Computed values

* Co1 Mn1 Na1 Rb1 Se3 (P-1, #2): r2SCAN calculated energy band gap 1.22 eV
* Fe2 Mn1 S4 (I-42m, #121): r2SCAN calculated energy band gap 0.79 eV
* B1 Ni1 Y1 (P21/c, #14), non-spin-polarized: r2SCAN calculated energy band gap 0.00 eV
* O6 Sc3 V1 (R-3, #148): HSE06 calculated energy band gap 2.94 eV
* Cu1 Se2 Ti1 (R3m, #160), non-spin-polarized: r2SCAN calculated energy band gap 0.00 eV
* Cs1 F5 Ti1 (Pnma, #62): HSE06 calculated energy band gap 6.61 eV
* GaTiSbO6 (P-421m): r2SCANh calculated energy band gap 3.87 eV
* Li6MgV3O3H6F23 (R3): HSE06 calculated energy band gap 5.89 eV
* LaTi3O6 (P212121): r2SCAN+U calculated energy band gap 1.08 eV
* Cl6 Pt1 W1 (P-1, #2): HSE06+D3 calculated energy band gap 1.19 eV
* LiAlHO (P3): r2SCAN+rVV10 calculated energy band gap 0.00 eV
* Al5 Mg1 Pt3 (Imm2, #44): r2SCAN calculated energy band gap 0.00 eV